First-principles data

With DFT (PBEsol), we obtain for vacancy-assisted diffusion of substitutional Sn on Hf sites in monoclinic HfO2 (P21/c) (path: the lowest for long-range travel along one line, charge -4) (remark: a rival form or path lies close; not checked against measurements) a lowest principal value of the migration dipole tensor, P_saddle − ⟨P_ground⟩ with the ground state averaged over its orientations (positive when it dilates the lattice) of -9.8 eV, a middle eigenvalue of ΔP = P_saddle − ⟨P_ground state⟩, with ⟨ ⟩ the average over orientations (positive for lattice expansion) of -1.9 eV and a largest eigenvalue of ΔPij = Pij(saddle) − ⟨Pij(ground state)⟩ averaged over orientations (positive for lattice expansion) of 15.3 eV.

With DFT (PBEsol), we obtain for S migration by the interstitial mechanism in 4H-SiC (P63mc) (path: the lowest for long-range travel within one plane, charge 0) (remark: a rival form or path lies close; not checked against measurements) a lowest principal value of the migration dipole tensor, P_saddle − ⟨P_ground⟩ with the ground state averaged over its orientations (positive when it dilates the lattice) of -0.9 eV, a middle eigenvalue of ΔP = P_saddle − ⟨P_ground state⟩, with ⟨ ⟩ the average over orientations (positive for lattice expansion) of 0.4 eV and a largest eigenvalue of ΔPij = Pij(saddle) − ⟨Pij(ground state)⟩ averaged over orientations (positive for lattice expansion) of 4.1 eV.

Calculations on interstitial Ti diffusion in C (Fd-3m) (path: the lowest for long-range travel, charge 0) with DFT (PBEsol) (remark: the same calculation in r2SCAN missed its lab check) yield a lowest principal value of the migration dipole tensor, P_saddle − ⟨P_ground⟩ with the ground state averaged over its orientations (positive when it dilates the lattice) of -49.7 eV, a middle eigenvalue of ΔP = P_saddle − ⟨P_ground state⟩, with ⟨ ⟩ the average over orientations (positive for lattice expansion) of 25.0 eV and a largest eigenvalue of ΔPij = Pij(saddle) − ⟨Pij(ground state)⟩ averaged over orientations (positive for lattice expansion) of 25.0 eV.

Calculations on Ta migration by the interstitial mechanism in diamond cubic Si (Fd-3m) (path: the lowest for long-range travel, charge +1) with r2SCAN meta-GGA (remark: this method missed its lab check) yield a lowest principal value of the migration dipole tensor, P_saddle − ⟨P_ground⟩ with the ground state averaged over its orientations (positive when it dilates the lattice) of 2.3 eV, a middle eigenvalue of ΔP = P_saddle − ⟨P_ground state⟩, with ⟨ ⟩ the average over orientations (positive for lattice expansion) of 5.8 eV and a largest eigenvalue of ΔPij = Pij(saddle) − ⟨Pij(ground state)⟩ averaged over orientations (positive for lattice expansion) of 15.4 eV.